{"formula": "Zn diffusion along the coincidence interface between Cu (111) and the Ta-terminated (0001) face of WC-type TaN", "case": "4:3 coincidence cell, rotation angle 30°, TaN strained by -0.6% and -0.6%", "xc": "r2SCAN meta-GGA", "remark": "this method missed its lab check; an idealized interface", "ΔE for moving the solute from its most stable bulk Cu site to the segregation site (negative = downhill) [eV]": -0.06}
{"formula": "grain-boundary Si in fcc Cu (Σ13 symmetric tilt, plane (431), axis [-111])", "case": "solute coverage 1.02 atoms/nm²", "xc": "r2SCAN meta-GGA", "remark": "this method missed its lab check", "energy change on moving the solute from its most stable bulk Cu site to the most stable segregation site (negative if bound) [eV]": -0.36}
{"formula": "diffusive transport of magnesium along the Cu(111)/TiN(111) coincidence interface (TiN terminated by Ti)", "case": "4:3 coincidence cell, rotation angle 30°, TiN strained by -2.4% and -2.4%", "xc": "r2SCAN meta-GGA", "remark": "this method missed its lab check; an idealized interface", "ΔE for moving the solute from its most stable bulk Cu site to the segregation site (negative = downhill) [eV]": -0.01}
{"formula": "Cl diffusion along the coincidence interface of Cu(111) with bcc Ta(110)", "case": "matched at 14:10 surface cells, rotated by 10.2°, Ta strained by 3.1% and -2.7%", "xc": "DFT (PBEsol)", "remark": "the same calculation in r2SCAN missed its lab check; an idealized interface", "ΔE for moving the solute from its most stable bulk Cu site to the segregation site (negative = downhill) [eV]": -1.28}
{"formula": "H diffusion along the coincidence interface of Cu(111) with Ru(0001)", "case": "matched at 13:12 surface cells, rotated by 16.1°, Ru strained by -2.7% and -2.7%", "xc": "DFT (PBEsol)", "remark": "the same calculation in r2SCAN missed its lab check; an idealized interface", "ΔE for moving the solute from its most stable bulk Cu site to the segregation site (negative = downhill) [eV]": -0.34}
{"formula": "Ru diffusion along the coincidence interface of Cu(111) with two sheets of graphene", "case": "supercell with 12:13 surface unit cells, rotation angle 16.1°, in-plane strains in graphene of -1.5% and -1.5%", "xc": "r²SCAN+rVV10", "remark": "the same calculation in r2SCAN missed its lab check; an idealized interface", "ΔE for moving the solute from its most stable bulk Cu site to the segregation site (negative = downhill) [eV]": 0.15}
{"formula": "Zn transport along the coincidence interface of Cu(111) with α-Al2O3(0001), Al-terminated", "case": "13:4 coincidence cell, rotation angle 13.9°, Al2O3 strained by -4.2% and -4.2%", "xc": "DFT (PBEsol)", "remark": "the same calculation in r2SCAN missed its lab check; an idealized interface; metastable, as the host can rebuild around the defect; the cell's two interfaces act on each other across the thin layer", "ΔE for moving the solute from its most stable bulk Cu site to the segregation site (negative = downhill) [eV]": -0.51}